Calculated properties

Ac2ScMoO6 (P21/c) by r2SCAN+U → formation enthalpy -3.4 eV atom⁻¹
ZnMn2GeO6 (R3) by r2SCAN+U → effective density of states for holes at T = 300 K 1.3e+20 per cm³, splitting between the top valence band and the next same-spin band 0.26 eV, absolute energy difference between the majority- and minority-spin VBMs 1.75 eV